formula & symmetry & system & method & result \\
\hline
Ag2F6U & P-62m & - & PBEsol+SOC & largest local spin magnetic moment μ_spin 1.580 μB; largest magnitude of the atomic orbital moment μL 2.862 μB \\
iron(II) pyrophosphate & C2/m & ε_[010] = +0.5%, uniaxial & TASK & largest local spin magnetic moment μ_spin 3.761 μB \\
ReTe2Cl12 & P-1 & +2.4% uniaxial strain along [001] & rev-vdW-DF2 & largest local spin magnetic moment μ_spin 2.190 μB; E_strain 0.566 meV/atom; uniaxial stress (tension positive) 0.427 GPa \\
Gd2MoO6 & I-42m & under 8 GPa pressure & r²SCAN & largest local spin magnetic moment μ_spin 6.748 μB \\